DFT results

Sc3Co2Si3 (space group Cmcm); r²SCAN (remark: the magnetic order is undecided); magnetization M: 0.0 Bohr magnetons per atom
CaZnF4 (space group I41/a); HSE; magnetization M: 0.0 Bohr magnetons per atom
CoSi15N32 (space group R-3); r²SCAN (remark: the magnetic order is undecided); magnetization M: 0.0 Bohr magnetons per atom
Sc3SiS2 (space group Cmcm); r²SCAN; magnetization M: 0.0 Bohr magnetons per atom
Pt8Ga7Sn8Te (space group F-43m); r²SCAN; magnetization M: 0.0 Bohr magnetons per atom
RbEr(SeO3)Cl2 (space group P21/c); r²SCAN (remark: 4f moments left out); magnetization M: 0.0 Bohr magnetons per atom
CrPt2 (space group I4/mmm); r²SCAN; magnetization M: 0.0 Bohr magnetons per atom
Mg2TaN3 (space group C2/m); r²SCAN; magnetization M: 0.0 Bohr magnetons per atom
Na2BaSi2O6 (space group P21); r²SCAN; magnetization M: 0.0 Bohr magnetons per atom
Na3POS3 (space group Cmc21); r²SCAN; magnetization M: 0.0 Bohr magnetons per atom
Gd3Ni6Al2 (space group Im-3m); r²SCAN; magnetization M: 2.0 Bohr magnetons per atom
CuIn2PSe2 (space group I-4m2); r²SCAN; magnetization M: 0.0 Bohr magnetons per atom
AgSi29N40 (space group P1); r²SCAN; magnetization M: 0.0 Bohr magnetons per atom
Tl3NbSe4 (space group I-43m); r²SCAN; magnetization M: 0.0 Bohr magnetons per atom
TaW4N6 (space group P63/mcm); r²SCAN; magnetization M: 0.0 Bohr magnetons per atom
Ba2GaHP4O14 (space group P-1); r2SCAN+rVV10; magnetization M: 0.0 Bohr magnetons per atom
Ta3Te4 (space group P63/m); r2SCAN+rVV10; magnetization M: 0.0 Bohr magnetons per atom
Ni3Pt4Al (space group I4/mmm); r²SCAN; magnetization M: 0.4 Bohr magnetons per atom
Mg4Zr (space group C2/m); r²SCAN; magnetization M: 0.0 Bohr magnetons per atom
CaPd3Ga2 (space group P6/mmm); r²SCAN; magnetization M: 0.0 Bohr magnetons per atom
Hf3Se2 (space group P63/mmc); r²SCAN; magnetization M: 0.0 Bohr magnetons per atom
Ca16CoSi7O32 (space group P1); r2SCAN0 (remark: the magnetic order is undecided); magnetization M: 0.1 Bohr magnetons per atom
ordered Sb2Se2.25S0.75 (space group P-1); r2SCAN+rVV10; magnetization M: 0.0 Bohr magnetons per atom
Li2SiF6 (space group P321); r2SCAN+rVV10; magnetization M: 0.0 Bohr magnetons per atom